Computed values

Within PET-OMat-S (machine-learned potential), HfFeCoIn [F-43m] is found to have a wavenumber of the lowest-lying optical phonon at the Brillouin zone centre (negative if imaginary) of 163.2 cm^-1. TiCo<sub>2</sub>P<sub>2</sub> [I4/mmm, tetragonal] was studied in DFT (PBEsol), where its wavenumber of the lowest-lying optical phonon at the Brillouin zone centre (negative if imaginary) equals 140.0 cm^-1. Within PET-MAD-S 1.6+D3(BJ) (machine-learned potential), C<sub>14</sub>H<sub>30</sub>Cl<sub>2</sub>N<sub>4</sub>O<sub>8</sub> [P1, triclinic] (at a pressure of 4 GPa) is found to have a wavenumber of the lowest-lying optical phonon at the Brillouin zone centre (negative if imaginary) of 39.75 cm^-1. Within DFT (PBEsol), YInAl2N4 [C2/m] is found to have a wavenumber of the lowest-lying optical phonon at the Brillouin zone centre (negative if imaginary) of 144.0 cm^-1, an orientationally averaged electronic relative permittivity ε<sub>r</sub>,∞ of 7.770 and a polarization-averaged long-wavelength refractive index of 2.788. Au<sub>3</sub>Ag<sub>7</sub> [C2/m, monoclinic] was studied in PET-OMAD-S (machine-learned potential), where its wavenumber of the lowest-lying optical phonon at the Brillouin zone centre (negative if imaginary) equals 60.57 cm^-1. Within SevenNet-0 (machine-learned potential), Hf<sub>2</sub>Se<sub>3</sub> [C2/m, monoclinic] is found to have a wavenumber of the lowest-lying optical phonon at the Brillouin zone centre (negative if imaginary) of 21.03 cm^-1. Within PET-OMat-S (machine-learned potential), CsRbCu<sub>2</sub>H<sub>4</sub> [F-43m, cubic] is found to have a wavenumber of the lowest-lying optical phonon at the Brillouin zone centre (negative if imaginary) of 82.11 cm^-1. Within DFT (PBEsol), BaSnTi2O6 [Cm] (remark: doubtful: it relaxed to a cell whose proportions differ from the given one's by over 8%) is found to have a wavenumber of the lowest-lying optical phonon at the Brillouin zone centre (negative if imaginary) of -38.82 cm^-1. CTe2 [Pbcn] (at 1 GPa) was studied in rVV10, where its wavenumber of the lowest-lying optical phonon at the Brillouin zone centre (negative if imaginary) equals 13.28 cm^-1. Within HSE06+D3, Cl [Cmce, orthorhombic] (at a pressure of 1.5 GPa) is found to have a wavenumber of the lowest-lying optical phonon at the Brillouin zone centre (negative if imaginary) of 46.22 cm^-1. Within rVV10, C<sub>2</sub>H<sub>7</sub>N<sub>3</sub>O<sub>2</sub> [P-1, triclinic] (at a pressure of 4 GPa) is found to have a wavenumber of the lowest-lying optical phonon at the Brillouin zone centre (negative if imaginary) of 88.23 cm^-1. Sc<sub>3</sub>TlO [Pm-3m, cubic] was studied in MACE-MPA-0 (machine-learned potential), where its wavenumber of the lowest-lying optical phonon at the Brillouin zone centre (negative if imaginary) equals 105.9 cm^-1. Within PET-MAD-S 1.6 (machine-learned potential), AgGeSeF [P4/nmm, tetragonal] is found to have a wavenumber of the lowest-lying optical phonon at the Brillouin zone centre (negative if imaginary) of -177.5 cm^-1. Within MACE-MPA-0 (machine-learned potential), Ta<sub>6</sub>W<sub>5</sub>Nb [Immm, orthorhombic] is found to have a wavenumber of the lowest-lying optical phonon at the Brillouin zone centre (negative if imaginary) of 108.6 cm^-1. Within HSEsol, Au<sub>2</sub>InBi [P4/mmm, tetragonal] is found to have a wavenumber of the lowest-lying optical phonon at the Brillouin zone centre (negative if imaginary) of 21.84 cm^-1. Ag<sub>4</sub>AlGa<sub>3</sub>Se<sub>8</sub> [C2, monoclinic] was studied in SevenNet-l3i5 (machine-learned potential), where its wavenumber of the lowest-lying optical phonon at the Brillouin zone centre (negative if imaginary) equals 32.39 cm^-1. Sr<sub>4</sub>AuCu<sub>3</sub> [Pmm2, orthorhombic] was studied in PET-OMat-S (machine-learned potential), where its wavenumber of the lowest-lying optical phonon at the Brillouin zone centre (negative if imaginary) equals 41.98 cm^-1. Within DFT (PBEsol), V2FePt9 [P4/mmm] is found to have a wavenumber of the lowest-lying optical phonon at the Brillouin zone centre (negative if imaginary) of 67.55 cm^-1. Ta<sub>2</sub>Co<sub>2</sub>Al [P4/mbm, tetragonal] was studied in PET-OMat-S (machine-learned potential), where its wavenumber of the lowest-lying optical phonon at the Brillouin zone centre (negative if imaginary) equals 63.64 cm^-1. Within Stillinger-Weber (force field), Hg<sub>6</sub>S<sub>3</sub>Se<sub>2</sub>Te [R3m, rhombohedral] is found to have a wavenumber of the lowest-lying optical phonon at the Brillouin zone centre (negative if imaginary) of 22.17 cm^-1. Within optB88-vdW, LaAuAl [P-6m2] is found to have a wavenumber of the lowest-lying optical phonon at the Brillouin zone centre (negative if imaginary) of 94.06 cm^-1. Within r²SCAN+D3(BJ), C16H15 [P-1] (at 0.5 GPa) is found to have a wavenumber of the lowest-lying optical phonon at the Brillouin zone centre (negative if imaginary) of 51.29 cm^-1. TiPt2S2Se4 [P3m1] was studied in GFN1-xTB (tight binding) (remark: doubtful: it relaxed to a cell whose proportions differ from the given one's by over 8%), where its wavenumber of the lowest-lying optical phonon at the Brillouin zone centre (negative if imaginary) equals -44.83 cm^-1. BaSn<sub>7</sub>P<sub>10</sub> [P1, triclinic] was studied in PET-MAD-S 1.6+D3(BJ) (machine-learned potential), where its wavenumber of the lowest-lying optical phonon at the Brillouin zone centre (negative if imaginary) equals 32.18 cm^-1.